DFT results

| Formula | System | Functional | Effective coordination number of S | Mean bond length of S [Å] |
|---|---|---|---|---|
| tetragonal (P42/nmc) Hf0.5Zr0.5O2 with S on 1.56% of the anion sites | stress-free, one quasi-random Hf16Zr16O63S cell | r2SCAN+rVV10 | 3.9 | 2.496 |